crystal	system	functional	remark	segregation energy from a substitutional site in bulk CoSi2 (negative if bound) (most stable site) [eV]
S substituting for Co at the Σ3 (112)[1-10] symmetric tilt grain boundary in fluorite CoSi2	one solute atom per 1.04 nm²	r2SCAN	not checked against measurements	-0.54